| formula | theory | Al-H bond length in the transition state (breaking bond) [Å] | magnitude of the TS imaginary frequency with the slab atoms held fixed [cm⁻¹] | net Bader charge of the adsorbate at the transition state [e] | ZPE difference between transition state and initial state [eV] |
|---|---|---|---|---|---|
| reaction AlH3(N(CH3)3)* → AlH2(N(CH3)3)* + H* on Al-terminated θ-CuAl2(001) | rev-vdW-DF2 | 2.58 | 654 | -1.00 | -0.07 |